Formula, Space group, Case, measured, Method, Result
CuAu-ordered AgInS2, -, "temperature: 600, bands: hse06, carriers: holes, doping: 19", -, "strained cells' levels (r²SCAN, without spin-orbit coupling)", valence-band deformation potential 2.8 eV
Ba2Be2ZrO6, R-3m, -, -, "a learned potential, on a structure that the potential relaxed and DFT didn't", "volume after relaxation with a machine-learning interatomic potential instead of DFT 13.24 Å3/atom; MLFF formation energy E_form of the MLFF-optimised structure without DFT re-optimisation -3.322 eV/atom; MLP-predicted formation energy with respect to competing phases for a structure relaxed by the MLP only, without DFT 38 meV atom⁻¹"
Fe3Co2, R-3m, -, -, "phonons alone in PBEsol, with the spins held in order, at 300 K", phonon-limited electron MFP at 300 K 59.3 nm; electron-phonon resistivity ρe-ph at T = 300 K 2.47 μΩ cm
BaSrTi2O6, Cm, -, "Ba0.5Sr0.5TiO3 (alloy, Pm-3m): optical gap = 3.2 eV (film, spin-coated at 8000 rpm on Si, annealed at 850 C, Tauc plot from reflectance)", HSE, computed band gap Eg 3.62 eV